Calculated properties

crystal & symmetry & case & theory & remark & result & measured \\
\hline
monoclinic Na3ScF6 & - & - & PET-MAD-S 1.6 (machine-learned potential) & - & formation enthalpy -3.55 eV per atom & - \\
Nb1 Se4 Zr1 & P2/m, No. 10 & - & rVV10 & without LO-TO splitting & maximum zone-center phonon frequency (no LO-TO splitting) 262 cm^-1 & - \\
Sn2Ge2STe3 & R3m & neutral Sn vacancy (3-fold site), 32-atom cell & r2SCAN+rVV10 & - & calculated width of the largest electronic gap close to EF 0.450 eV; calculated HOMO-LUMO gap 0.000 eV & - \\
Ca2 Ni2 Zn1 & Immm, No. 71 & - & PBEsol+DMFT & - & largest persistent d-electron local moment in the paramagnet 0.043 μ_B; max. d-shell μ_inst 0.883 μ_B; quasiparticle mass renormalization 1.165 & - \\
(110)-oriented Fe1 Lu1 N1 O1 surface & P4/mmm, No. 123 & 4.6 Å thick film & TM & - & magnetic moment 0.99 μ_B/atom & - \\
Pd3In & P63/mmc & (0001) surface, 6.8 Å film & rev-vdW-DF2 & doubtful & electronic density of states near the Fermi level (within about 0.2 eV) 0.874 states/eV per atom & - \\
Ge3 Mo1 Pd2 & Pmc21, No. 26 & - & HSE12s & - & electronic density of states near the Fermi level (within about 0.4 eV) 0.247 states/eV per atom & - \\
(010)-oriented Pb6 Se5 Te1 surface & C2/m, No. 12 & 13.1 Å thick film & r²SCAN & - & calculated E_gap 1.25 eV & - \\
Ag1 Ca2 Pd4 Sb3 & P-4m2, No. 115 & - & WC & - & electronic density of states near the Fermi level (within about 0.4 eV) 0.447 states/eV per atom & - \\
La2 O9 W2 & P-1, No. 2 & Pb substitutional on La (Pb_La) (site 2 of 2), substituted fraction x = 1/4 & GGA-PBEsol & - & energy of substitution 7.93 eV & - \\
Cu1 P1 S1 & Pnma, No. 62 & C substitutional on P (C_P), substituted fraction x = 1/8 & r²SCAN & - & energy of substitution 2.33 eV & - \\
Fe5Co4 & I4/mmm & (110) surface, 5.9 Å film & r²SCAN & - & magnetic moment 2.45 μ_B/atom & - \\
Mo2 Rh1 Ta3 & P4/mmm, No. 123 & Fe substitutional on Mo (Fe_Mo), substituted fraction x = 1/8 & GGA-PBEsol & - & energy of substitution 0.27 eV & - \\
Al1 As6 Ga2 In3 & Pm, No. 6 & neutral In vacancy (V_In) (site 1 of 3), 24-site supercell & rMS-RPBEl & - & calculated HOMO-LUMO gap 0.000 eV & - \\
Ba1 Se3 Si1 & C2/m, No. 12 & - & GGA-PBEsol & - & formation enthalpy -1.13 eV per atom & - \\
Cd3 S2 Se2 Zn1 & Cmm2, No. 35 & As substitutional on Se (As_Se), substituted fraction x = 1/8 & r²SCAN & - & energy of substitution 2.33 eV & - \\
Mn3 Ta1 Ti2 & P4/mmm, No. 123 & - & r²SCAN & - & cell volume per atom 13.4 Å³ per atom & - \\
Au2 Hf1 & I4/mmm, No. 139 & neutral Au vacancy (V_Au), in the hafnium-rich limit, using a cell of 27 atoms & GGA-PBEsol & - & formation energy E_f 0.75 eV & - \\
Pu1 Ru2 & Fd-3m, No. 227 & neutral Ru on the Pu site (Ru_Pu), 24-site supercell & BEEF-vdW & - & electronic density of states near the Fermi level (within about 0.4 eV) 2.385 states/eV per atom; DOS spin polarization near EF 21.73 %; net μ_spin per cell 16.54 μ_B; largest atomic spin magnetic moment 4.857 μ_B & - \\
Ag2Al7 & P-31m & - & EAM (force field) & - & second-order elastic constant C44 25.19 GPa; polycrystalline Poisson's ratio ν (Hill average) 0.367; polycrystalline P-wave velocity 5.409 km s⁻¹; polycrystalline transverse sound velocity 2.477 km s⁻¹; Debye characteristic temperature from elastic data 325.4 K & - \\
(100)-oriented Be3 O4 Zn1 surface & I-42m, No. 121 & 10.0 Å thick film & r2SCAN+D3(BJ)-ATM & - & conduction band minimum below the vacuum level 6.15 eV & - \\
Al1 Ga2 In4 P7 & Cm, No. 8 & neutral Al on the P site (Al_P) (site 3 of 7), 42-site supercell & vdW-DF-cx & doubtful: the moment doesn't fit the electron count, so bands are partly filled on this k-mesh & net μ_spin per cell 0.769 μ_B; largest atomic spin magnetic moment 0.187 μ_B & - \\
Co4 In1 Mn2 Zn1 & P4/mmm, No. 123 & - & HSE & - & magnetic moment 1.76 μ_B/atom & - \\
F2 Mg1 Mn2 O8 P2 & P-1, No. 2 & - & PBEsol0 & - & calculated width of the largest electronic gap close to EF 4.057 eV; calculated HOMO-LUMO gap 4.057 eV; largest atomic spin magnetic moment 3.484 μ_B & - \\
Se5 Te1 V3 & Cm, No. 8 & - & rMS-RPBEl & doubtful: it includes the strain energy of another functional's geometry & formation enthalpy -0.58 eV per atom & - \\
pyrite-type SnO2 & Pa-3 & P substituting for O, 1 in 16 & HSE & - & calculated width of the largest electronic gap close to EF 1.150 eV; calculated HOMO-LUMO gap 0.000 eV & SnO2 (P42/mnm): band gap 3.5 eV (n-type electrode) \\
Au6 Cu5 & Immm, No. 71 & - & MACE-MPA-0 (machine-learned potential) & - & shear modulus (VRH average) 27.10 GPa; Young's modulus (Voigt–Reuss–Hill average) 75.52 GPa; polycrystalline Poisson's ratio ν (Hill average) 0.393; polycrystalline P-wave velocity 3.292 km s⁻¹; polycrystalline transverse sound velocity 1.380 km s⁻¹; Debye characteristic temperature from elastic data 184.8 K & - \\
Cu4SnSiS6 & Cm & - & r²SCAN & - & bulk modulus 79 GPa & - \\
(100)-oriented Al1 Ge2 La1 Ti1 surface & I-4m2, No. 119 & 10.2 Å thick film & LDA & - & E_vac − EF 4.20 eV & - \\
Al2 Au1 Ga1 La1 & - & (100) slab, ~9 Å thick ({100} of the parent tetragonal lattice) & GGA-PBEsol & - & E_vac − EF 4.07 eV & - \\
KSrBr3 & Cmcm & (110) surface, 12.6 Å film & SevenNet-l3i5 (machine-learned potential) & - & surface energy σ 0.21 J/m² & - \\
Hf4 N5 & I4/m, No. 87 & C substitutional on N (C_N) (4-fold site), substituted fraction x = 1/20 & PET-OMat-S (machine-learned potential) & - & energy of substitution 2.49 eV & - \\